Calculated properties

Within transition-state theory on optB88-vdW//r²SCAN+rVV10, the reaction CoCp2 → Co(C5H5)* + C5H5* (CoCp2 = bis(cyclopentadienyl)cobalt) at a full inhibitor layer of butanethiol (bound by BuSH → C4H9S* + ½ H2; 5.7 per nm²), less one molecule per cell, on bare (0001) face of ruthenium (1.57 nm² cell, gas at 10 Pa) (remark: not checked against measurements; an upper limit; from a constrained structure, not a true saddle; the final products' energy is unknown; the true top may be higher; with estimated vibrations) is found to have a log10 of the net rate per site in s⁻¹, ignoring competing reactions (150 °C) of -14.7, a log10 of the net rate per site in s⁻¹, ignoring competing reactions (250 °C) of -12.2 and a log10 of the net rate per site in s⁻¹, ignoring competing reactions (350 °C) of -10.4.